DFT results

Calculations on ruthenium vacancy in amorphous Ru37Ta37N26 (mean value over the sites sampled) with RPBE on r2SCAN geometries (remark: not checked against measurements; a learned potential made the glass; only 2 sites gave a value; sites were chosen for an easy hop of the host's atom) yield a vacancy migration energy by exchange with an adjacent Ru atom of 1.36 eV.